With HSEsol, we obtain for the tetragonal Mg1 O2 Zn1(001) surface [I41/amd] (10.6 Å slab) a VBM depth below vacuum of 5.55 eV. Calculations on the trigonal F6 Ge1 Li1 Rb1(11-20) surface [P312] (10.4 Å slab) with HISS+SOC yield a VBM depth below vacuum of 9.17 eV. Calculations on the tetragonal Cr1 O4 Sc1(110) surface [I41/amd] (9.5 Å slab) with r²SCAN yield a VBM depth below vacuum of 5.19 eV. With r²SCAN, we obtain for the rhombohedral Cd2 Hg3 S2 Te3(11-20) surface [R3m] (8.8 Å slab) a VBM depth below vacuum of 5.46 eV.